Calculated properties

| crystal | system | method | remark | C_Q(⁷¹Ga) [MHz] |
|---|---|---|---|---|
| amorphous InGaZnO4 (cooled at 270 K/ps) | Ga atom (bonded to 5 O; 3.84 Å from the defect) at an O vacancy holding two H (charge 0; as two H on metals; the missing O was bonded to 2 Ga and 1 Zn; nearest metals Zn at 1.8 Å, Ga at 2.0 Å, Ga at 2.2 Å, In at 3.6 Å and Zn at 3.7 Å) | LAK on r2SCAN geometries | such values missed their lab check; a learned potential made the glass; includes a lasting rearrangement of the glass | -26.5 |